formula; symmetry; case; functional; remark; result
short-circuited TaN(111)/Zn₀.₆₇Mg₀.₃₃O(0001)/TaN(111) capacitor with a wurtzite film and N-terminated electrodes; -; 8 cation layers thick, ordered alloy with minority cations in zigzag chains, rock-salt TaN strained to match the film, abrupt interfaces, single domain; PBEsol on r2SCAN+rVV10 geometries; "not checked against measurements; an electrode reconstructed; sensitive to the k-mesh; carriers spilled into the film in r2SCAN+rVV10, so barriers and fields reflect a pinned band edge, not the interface"; Ez in the film (+z along the out-of-plane polarization) 2.6 MV/cm
monoclinic Hf₀.₅Zr₀.₅O₂, space group P21/c, doped with scandium (6.25% of cation sites) and containing 1.56% compensating oxygen vacancies; -; unstressed, disorder represented by a single Hf₁₅Zr₁₅Sc₂O₆₃ quasirandom cell; HSE06 hybrid DFT; not checked against measurements; "shortest edge length of the pseudo-cubic unit cell 5.143 angstrom; intermediate axis length of the pseudocubic unit cell 5.178 angstrom; length of the longest pseudocubic cell edge 5.308 angstrom"
β-Ga2O3 (C2/m) with Al on 1.67% of the Ga sites (6.3×10²⁰ cm⁻³); -; periodic array of neutral dopants, site beside 6 O, at the undoped r2SCAN lattice, site symmetry m, no spin-orbit coupling; LAK on r2SCAN geometries; "not checked against measurements; another form is close in energy, and other methods may prefer it"; rms electron–defect scattering matrix element of the dopant multiplied by supercell volume Ω, for q = 0.56 Å⁻¹ at 0.92 eV from the conduction band edge 33 eV Å³
rhombohedral Pb₂ZrTiO₆; R3m; F dopant on an O site, Wyckoff position 9b, coordinated by 1 Ti and 1 Zr at 2.05 Å on average; r2SCAN with HSE06 band edges + a polaron self-interaction correction; "such peaks were too low in GaN; this method missed its lab check on levels"; vertical emission energy for radiative hole capture by the 0 state 2.45 eV
solid Al(C9H11F6N2O)(Me)2 (C9H11F6N2O has SMILES CN(C)CCN=C(C=C([O-])C(F)(F)F)C(F)(F)F); -; ordered model of a disordered molecular solid, space group P21/c, 4 formula units in the primitive cell, assumed isostructural with the indium analog; PBE0-D4//rev-vdW-DF2; the same calculation in rev-vdW-DF2 missed its lab check on differences between like compounds; "sublimation energy at 0 K without ZPE 89.9 kJ mol⁻¹; enthalpy of sublimation at 298 K 83.9 kJ mol⁻¹; van der Waals (D4) contribution to the static-lattice sublimation energy 90.7 kJ mol⁻¹"
Al interstitial in hydrogenated amorphous silicon carbonitride (a-SiCN:H, 21 at.% H); -; charge state +3, averaged over the lowest-energy site in each cell; r2SCAN meta-GGA; "the glass is a bond-switching model; the guest binds to a flaw of the glass in some cells"; "Bader partial charge of aluminum 2.44 e; M_tot 0 μB"
ZnMe2 adsorbed on amorphous InGaZnO4 with 6.9 OH per nm²; -; molecular adsorption, coverage 0.86 nm⁻²; RPBE-D3//r2SCAN+rVV10; "not checked against measurements; one small patch, and a learned potential made the glass; the surface is metastable, as it has a lower form"; adsorption energy E_ads (negative = exothermic) -0.76 eV
β′-AgCd; -; crystal structure from r2SCAN; LAK + Boltzmann transport with a constant relaxation time; "the same calculation in r2SCAN missed its lab check on Hall coefficients for a constant mean free path; the lattice has imaginary phonons at 295 K in one or more functionals; the mean Hall coefficient's sign depends on the scattering that is assumed"; ordinary Hall effect (OHE) coefficient at 295 K (weak field, negative for electrons) -0.069 ×10⁻¹⁰ m³/C
clean monoclinic ZrO₂(001) surface; -; etch step HBr(g) → Br (on 2 Zr) + H (on 1 O) (HBr splitting its H-Br bond, starting over Zr and O), A_cell = 1.07 nm²; r2SCAN+rVV10; "not checked against measurements; no saddle was found; the surface is metastable, as it has a lower form"; Ea from the start of the path 0.00 eV
reaction 9 RhSi(s) + Rh(acac)3(g) → 2 Rh5Si3(s) + 3 SiO2(s) + 39/4 C(s) + 21/4 CH4(g); -; acac: acetylacetonate; rev-vdW-DF2; this method missed its lab check, putting depositions too far uphill; "reaction energy (electronic) -16.01 eV; ΔG_rxn (200 °C, each gas at 1 bar) -18.42 eV; ΔG_rxn (300 °C, each gas at 1 bar) -18.85 eV; ΔG_rxn (400 °C, each gas at 1 bar) -19.25 eV"
gas-phase ligand exchange between MoF₆ and TiCl₄ to form MoClF₅ and TiCl₃F; -; -; PBE0-D3(BJ)//ωB97X-D3(BJ); not checked against measurements; H(TS) − ΣH(isolated starting reactants) at 298 K for step 2 of 2 on the singlet path 48.0 kJ mol⁻¹
H_O in a-GaZnO (Ga:Zn = 5:1); -; mean of 15 sites, each with 3 Ga nearest neighbours; HSE06 hybrid DFT; "a learned potential made the glass; not checked against measurements"; ΔE per H for filling the vacancy from H₂(g), q = 0 (empty) → +1 (filled), EF = E_CBM (negative = favorable) 0.43 eV
gaseous Ge2; -; name: digermanium; ωB97M-V//ωB97X-D3(BJ); -; 2S+1 (ground state) 3
Ir; -; crystal structure from r2SCAN; r2SCAN meta-GGA; -; ρ₀λ product (constant mean free path approximation) 3.73 ×10⁻¹⁶ Ω m²
diffusion of the Al vacancy along the Σ3 (112)[1-10] symmetric tilt grain boundary in CsCl-type NiAl; -; -; RPBE; not checked against measurements; defect formation energy at the boundary minus that of the same defect in bulk NiAl -0.34 eV
2H-MoS₂; P6₃/mmc; F dopant on a S site, 2H structure, lattice parameters fixed at measured values, net charge -1; r2SCAN meta-GGA; -; "Bader atomic charge at a single Mo site (distance to defect centre: 3.5 Å) 1.24 e; Bader atomic charge at a single S site (distance to defect centre: 3.8 Å) -0.62 e; Bader atomic charge at a single S site (distance to defect centre: 4.1 Å) -0.63 e; mean Bader charge per atom for 2 S atoms lying 4.8 Å from the defect center -0.65 e"
quartz (SiO₂); P3₂21; vanadium dopant on a Si site, spin-polarized, total moment 0 μB at charge state +1 and 1 μB at charge state 0; r2SCAN meta-GGA; "from an extrapolated curve; such barriers missed their lab check, and real ones can be far lower"; classical electron capture barrier at charge +1 from the configuration coordinate diagram 1.79 eV
cubic C; Fd-3m; substitutional Ce, q = +2, no scattering by free electrons or holes; HSE06 (partly with r2SCAN force constants) + T-matrix and Boltzmann transport; "the same calculation in r2SCAN missed its lab check on dopants that give free carriers; from a small supercell, whose images affect the defect strongly"; "defect concentration at which κ_latt(300 K) is 10% below its defect-free value 7.8e+17 per cm³; defect concentration at which κ_latt(300 K) is 50% below its defect-free value 1.2e+19 per cm³"
β-Si₃N₄(0001) (6.0 NH₂/nm², 6.0 NH/nm²); -; "C atom (in C2F3O2, which has no bond to the surface; bonded to 3 F and C) of reacted CF3COOH (split into C2F3O2 (with no bond to the surface) and H (on N)), adsorbed at a surface density of 0.67 × 10¹⁴ per cm²"; r2SCAN ΔSCF on r2SCAN+rVV10 geometries; "not checked against measurements; other products may be lower"; "C 1s binding energy minus that of C bonded to 3 F and C in gaseous CF₃COOH -3.14 eV; initial-state C 1s binding energy shift with respect to C bound to 3 F and another C in gaseous CF₃COOH -1.92 eV; ΔBE_final-state(C 1s) vs. C bonded to 3 F and C in CF₃COOH(g) -1.22 eV"
amorphous indium gallium zinc oxide with an atomic ratio of In:Ga:Zn = 1:1:2; -; O atom (bonded to 1 In, 1 Ga and 2 Zn at 1.89 to 2.15 Å), sample 5, generated by quenching, no defect introduced; r2SCAN meta-GGA; "such values missed their lab check; a learned potential made the glass"; "electric quadrupole coupling constant C_Q of the O-17 nucleus -3.03 MHz; electric-field-gradient (EFG) asymmetry η 0.46"
pristine (101) face of TiO₂ in the anatase structure; -; ordered monolayer of the thiol C12H10S (R-SH → RS* + H*, R = biphenyl-4-yl, H* on a surface anion), areal density 5.17 nm⁻², 2-molecule supercell; optB88-vdW on rev-vdW-DF2 geometries; "this kind of calculation missed its lab check; such changes were mostly too negative"; ΔΦ (vacuum level shift, no band bending) -1.12 eV
wurtzite GaN with B on 4.17% of the cation sites; -; (0001) film at -1% biaxial strain, one quasi-random Ga46B2N48 cell; r2SCAN+rVV10; -; "V per cation 21.73 Å³; lattice parameter ratio c/a 1.654; mean dimensionless internal parameter, u 0.3741; average in-plane normal stress, (σ1 + σ2)/2, tension positive -4.8 GPa"
CH₂CNH on the Si-terminated (10-12) surface of TaSi₂; -; -; detailed balance with unit sticking on optB88-vdW//rev-vdW-DF2; the same calculation in rev-vdW-DF2 missed its lab check on binding energies; "log10 of the desorption rate constant in s⁻¹ at 200 °C -5.9; log10 of the desorption rate constant in s⁻¹ at 300 °C -1.7; log10 of the desorption rate constant in s⁻¹ at 400 °C 1.3"
intermediate in the aqueous cleavage of the Si-O bond of Si(OH)3-OSiH3 (a cluster model of SiO2) by water (helped by F⁻); -; "3 further explicit waters, etchant at 1 mol/L, associative path; at this point: adduct"; B3LYP-D4/C-PCM; -; Si–O distance to the leaving group 1.767 angstrom
monoclinic HfZrO₄; Pc; Al dopant on a Zr site, polar orthorhombic phase, Hf and Zr in alternate (001) planes, charge 0, spin 1/2, about C1 symmetry, nucleus: Zr with 7 O at 2.00 to 2.47 Å, 2.47 Å from the atom with the most spin; r2SCAN on HSE06 geometries; "a lower, rearranged state exists; the isotropic part lacks core polarization; in a test radical the isotropic part was over 25% off the all-electron value"; axial hyperfine parameter b of ⁹¹Zr (defined by A∥ = a + 2b) -0.23 MHz
tetragonal ZrAl₃ (101); I4/mmm; outer planes as cut: Al/Zr/Al/Zr at depths of 0.0/0.5/1.0/1.4 Å, axes: 4.0 × 4.0 × 17.3 Å; rev-vdW-DF2; not checked against measurements; "surface energy (at mid-range chemical potentials) 2.02 J/m2; surface energy (Al-poor limit) 1.90 J/m2; surface energy (Al-rich limit) 2.15 J/m2"
a shorted capacitor of tetragonal (P4mm) PbTiO3 (001) between V(001) electrodes; -; 16 cation planes thick, ending in TiO2 below and PbO above, bcc V strained to fit the film, abrupt single-domain model, polarized toward the top interface; r2SCAN+rVV10; "the same calculation in HSE06 missed its lab check; the electrode is strained by up to 7.9%; carriers spilled into the film in r2SCAN+rVV10, so barriers and fields reflect a pinned band edge, not the interface"; "electron injection barrier at the electrode from which the polarization points away -0.06 eV; EC − EF at the interface that the polarisation points towards 0.05 eV; hole SBH at the interface on the tail side of the polarization vector 2.12 eV; hole injection barrier at the electrode to which the polarization points 2.01 eV"
gaseous WHCl3⁻; -; anion of: trichlorohydridotungsten; ωB97M-V//ωB97X-D3(BJ); -; 2S+1 (ground state) 4
amorphous In-Ga-Zn oxide (In:Ga:Zn = 3:1:1); -; "O atom (bonded to 3 In and 1 Zn; 2.95 Å from the defect) at an O vacancy holding one H (charge +1; as H on metal; the missing O was bonded to 2 In and 1 Zn; nearest metals In at 1.9 Å, In at 2.2 Å, Zn at 3.0 Å, Ga at 3.2 Å and In at 3.7 Å)"; r2SCAN meta-GGA; "not checked against measurements; a learned potential made the glass; includes a lasting rearrangement of the glass; without the cell's charged background, about 0.2 eV higher per unit of positive charge; with the core hole its sign may differ"; "ΔEB(O 1s, initial state) with respect to the pristine-film O average 0.22 eV; initial-state O 1s core-level shift (CLS) from the same atom's binding energy in the pristine structure -0.14 eV"
bare W(110) surface; -; "O atom (in C6H5CoO; bonded to C, and to W of the surface) of the adsorbed product of the step CoCp(CO)2 → Co(C5H5)(CO)* + CO*, adsorbed at a surface density of 0.88 × 10¹⁴ per cm²"; PBEsol ΔSCF on r2SCAN+rVV10 geometries; "its lab check passed, but had no case like this; the product may have lower forms"; oxygen 1s electron binding energy below the Fermi level after calibration against a single experimental peak 530.88 eV
monoclinic (P21/c) HfO2 with Ti on 25% of the cation sites; -; stress-free, one quasi-random Hf24Ti8O64 cell; DFT-LDA; not checked against measurements; energy relative to the polar o-phase (Pca2_1) -70.9 meV per formula unit
gas-phase dissociation SiMe3(iBu) → SiMe2(iBu) + CH3; -; -; r2SCAN-D4//ωB97X-D3(BJ); not checked against measurements; bond strength (BDE, 0 K) 3.58 eV